Q: What does DFT-HSE06 give for a manganese atom occupying a zinc lattice site in wurtzite zinc(II) oxide [P6<sub>3</sub>mc, #186] (charge q = +1, electron spin 2, symmetry ≈ Cs)?
A: The total spin population on the Mn atoms is 3.74 electrons, the total spin population on the O atoms is 0.22 electrons and the total spin population on the Zn atoms is 0.04 electrons.

Task: estimate the LAK on r²SCAN geometries result for an In atom (bonded to 6 O; 3.78 Å from the defect) at interstitial H (charge +1; as a hydroxyl; nearest metals Zn at 2.5 Å, In at 2.6 Å, Ga at 2.6 Å, In at 2.7 Å and In at 3.0 Å) in amorphous In-Ga-Zn oxide (In:Ga:Zn = 4:1:1) (remark: such values missed their lab check, which had only other elements; a learned potential made the glass).
Answer: ¹¹⁵In quadrupole coupling C_Q (eQV_zz/h) -257 MHz

Task: estimate the r²SCAN+rVV10 result for Hf(OMe)4 adsorbed on hydroxylated α-Al2O3(0001), with 15.3 bridging OH per nm² (not dissociated, surface concentration 0.73E14 cm-2).
Answer: net atoms-in-molecules (Bader) charge on the adsorbate -0.02 e and adsorbate-induced shift of the vacuum level 0.79 eV

Q: What does DFT-r2SCAN give for a Zn atom (bonded to 5 O; 2.29 Å from the defect) at an O vacancy holding one H (charge -1; as H on metal; the missing O was bonded to 2 In and 2 Zn; nearest metals In at 2.1 Å, Zn at 2.2 Å, Zn at 2.3 Å, In at 2.4 Å and In at 2.8 Å) in amorphous In-Ga-Zn-O (In:Ga:Zn = 4:2:3) (remark: such values missed their lab check; a learned potential made the glass; it may ionize in a larger cell; metals trap two of the electrons, and in HSE06 such forms are almost never as stable as charge +1)?
A: The ⁶⁷Zn NMR quadrupolar coupling parameter C_Q is 20.9 MHz and the EFG tensor asymmetry is 0.33.

Task: estimate the r²SCAN-D4//ωB97X-D3(BJ) result for the gas-phase dissociative ionization e⁻ + nPrNH2 → nPr + NH2⁺ + 2 e⁻ (parent molecule: propylamine).
Answer: thermochemical threshold at 0 K 14.33 eV

Q: What does r²SCAN+rVV10 give for the reaction Ti(NMe2)4 → Ti(NMe2)3* + NMe2* (dissociative adsorption) on uncovered Si(100)-p(2×2) with buckled surface dimers (surface cell area 1.18 nm²) (remark: crowded by its periodic images)?
A: The zero-point energy correction to the activation energy from the adsorbed state is -0.02 eV and the ΔE<sub>ZPE</sub> of the TS with respect to the separated reactants is 0.06 eV.

Task: estimate the DFT-r2SCAN result for an unsupported 1.05-nm-thick nanosheet with (100) faces, made of IrAl [Pm-3m, #221] (7-atomic-layer slab with two Al-terminated surfaces) (remark: magnetic here, unlike the bulk, perhaps spuriously).
Answer: g(E<sub>F</sub>), electronic density of states per atom at the Fermi level 0.244 states/(eV atom)

Task: estimate the r²SCAN+rVV10 on rev-vdW-DF2 geometries result for an ordered monolayer of the phosphonic acid C11H26NO3P (R-PO(OH)2 → RPO3H* + ½ H2, R = 11-aminoundecyl) on Ru(0001) (clean surface) (molecules packed at 3.17 per nm², 1 to a cell) (remark: this kind of calculation missed its lab check; such changes were mostly too negative).
Answer: overlayer-induced change in work function ΔW -2.63 eV

Task: estimate the DFT-PBEsol result for the (-122) twin boundary in monoclinic HfO2 (remark: not checked against measurements).
Answer: separation work 2.23 J/m^2

Q: What does r²SCAN+rVV10 give for a free-standing (100) film of 6 cation layers cut from brookite (Pbca) TiO2 (indexed on a 9.2 × 5.4 × 5.1 Å cell, with 1 × (O replaced by 2 Cl) on each face per 28 Å² cell) (remark: not checked against measurements; the k-mesh can miss a band edge)?
A: The E<sub>vac</sub> − E<sub>CBM</sub>(bulk) averaged over both faces is 5.87 eV.

Q: What does PBE0-D3(BJ) on r²SCAN+rVV10 geometries give for the reaction Si-O + H2O → Si-OH + H-O of one molecule with one Si-O bond in amorphous Y2Si2O7 (at one 1.66 Å bond picked as typical, with the attacked Si bonded to 4 O, and the leaving O to 1 Si and 2 Y at angles of 99° and 126° to the bond) (remark: barely checked against measurements; a learned potential made the glass; other bonds change too; probably about 0.2 eV too low, to judge by coupled cluster on molecules; the search is unsure in glasses with a metal; a higher saddle may lie on the way)?
A: The E<sub>TS</sub> (vs. free gas + empty glass) is 1.26 eV.

Task: estimate the r²SCAN+rVV10 result for H2Se adsorbed on bare Ge(100), with buckled dimers (p(2×2)) (coverage 0.78 per nm², intact) (remark: at best metastable, as a reacted form is lower in r2SCAN+rVV10).
Answer: net atoms-in-molecules (Bader) charge on the adsorbate 0.16 e and adsorbate-induced shift of the vacuum level -0.40 eV

Task: estimate the ωB97M-V/C-PCM//B3LYP-D4 with no outer waters result for the displacement of 2 H<sub>2</sub>O from aqueous [Sc(H<sub>2</sub>O)<sub>7</sub>]³⁺ by one HO<sub>2</sub>⁻ anion to form [Sc(HO<sub>2</sub>)(H<sub>2</sub>O)<sub>5</sub>]²⁺ (ligand, in any protonation state: peroxide) (remark: the same calculation in ωB97M-V/SMD missed its lab check).
Answer: log K for binding at 25 °C 34.5

Q: What does HSE06 on r²SCAN geometries give for an O atom (bonded to 2 In and 2 Ga; 3.77 Å from the defect) at an O vacancy holding one H (charge +1; as H on metal; the missing O was bonded to 4 In; nearest metals In at 2.1 Å, In at 2.2 Å, In at 2.3 Å, Ga at 3.3 Å and In at 3.6 Å) in a-In-Ga-O (cation ratio In:Ga = 1:2) (remark: such values missed their lab check; a learned potential made the glass)?
A: The NQCC C_Q for ¹⁷O is 3.02 MHz.

Q: What does DFT-r2SCAN give for Al on Ca's site paired with one Ca vacancy in Al2Ca [Fd-3m] (remark: this method missed its lab check on diffusion in compounds)?
A: The effective defect formation energy in the stoichiometric compound at 300 °C is 2.78 eV.

Task: estimate the rev-vdW-DF2//r²SCAN+rVV10 result for HfCl4 adsorbed on a full inhibitor layer of bis(dimethylamino)dimethylsilane (bound by SiMe2(NMe2)2 + H* → SiC4H12N* + C2H7N; 2.1 per nm²), less one molecule per cell, on amorphous SiO2 with 4.1 OH per nm² (1.45 nm² cell) (remark: not checked against measurements; one patch of a glass that a learned potential made; the reference layer relaxed to a lower form; the slab has a lower form).
Answer: energy of molecular adsorption, with negative values meaning bound -0.82 eV